Simulation summary

Compound & Space group & Case & Theory & Remark & Result & expt. \\
\hline
TaWCN & R3m & - & GGA-PBEsol & - & formation energy from the elements -0.44 eV per atom & - \\
In$_5$GaAs$_6$ & P$\bar{4}$m2 & - & optB88-vdW & - & volume per atom 29.1 Å³ per atom & - \\
ordered W$_{0.5}$Mo$_{0.5}$S$_2$ & - & two-dimensional crystal & PBE0@PBE & - & theoretical bandgap energy 2.97 eV & - \\
ordered InTe$_{0.25}$Se$_{0.25}$S$_{0.5}$ & P3m1 & - & rVV10 & without LO-TO splitting & maximum zone-center phonon frequency (no LO-TO splitting) 246 1/cm & - \\
Cu$_2$CaSiTe$_4$ & I$\bar{4}$2m & - & r2SCAN+D3(BJ) & - & theoretical E$_g$ (direct) 1.642 eV & - \\
ferroelectric lithium metatantalate & R3c & +1.5% biaxial strain in the (0001) plane & GGA-PBEsol & - & total energy per atom referenced to zero strain 2.921 meV per atom; mean in-plane normal stress in the tension-positive convention 3.310 GPa & - \\
WNb$_3$Mo$_2$C$_3$ & P3m1 & - & GGA-PBEsol & - & average DOS within approximately ±0.2 eV of the Fermi level 0.375 states/eV per atom & - \\
TaC & P63/mmc & started as wurtzite & SevenNet-0 (machine-learned potential) & - & bulk modulus K 238 GPa & TaC (Fm-3m): bulk modulus 330 GPa \\
Sc$_2$Ru$_3$Ni$_3$C$_2$ & P$\bar{4}$m2 & - & GGA-PBE & - & unit-cell parameter a 3.972 Å; c 7.986 Å; ρ 7.817 g/cc; nearest-neighbor distance averaged over all atoms 2.137 Å; shortest Ru–X distance (X in the first shell) 1.988 Å; longest Ru bond length in the first coordination shell 2.082 Å & - \\
In$_4$P$_3$Cl$_3$ & P$\bar{1}$ & +1% biaxial strain in the (001) plane & optB88-vdW & - & average DOS within approximately ±0.2 eV of the Fermi level 0.402 states/eV per atom; total energy per atom referenced to zero strain 1.107 meV per atom; mean in-plane normal stress in the tension-positive convention 0.615 GPa & - \\
ordered MoS$_{1.5}$Se$_{0.5}$ & P3m1 & - & r2SCAN+rVV10 & - & average DOS within approximately ±0.2 eV of the Fermi level 0.375 states/eV per atom & - \\
YVO3 & Imma & +2% uniaxial strain along [010] & GGA-PBEsol & - & longest O bond length in the first coordination shell 2.195 Å; mean transverse normal strain -0.510 % & - \\
ordered Sn$_{0.25}$Ge$_{0.75}$S$_{0.5}$Se$_{0.5}$ & Pm & +2.4% uniaxial strain along [010] & rev-vdW-DF2 & - & longest Ge bond length in the first coordination shell 2.636 Å; mean transverse normal strain -1.000 % & - \\
YGaN$_2$ & P3m1 & - & DFT-LDA & doubtful & hole effective mass (harmonic mean over directions) 8.767 m₀ & - \\
yttrium orthoniobate (YNbO$_4$) & P$\bar{4}$m2 & at 5 GPa & SCAN & doubtful & hole effective mass (harmonic mean over directions) 1.348 m₀ & - \\
PbZnS$_2$ & P3m1 & - & GGA-PBE & - & average electron effective mass 0.45 m₀ & - \\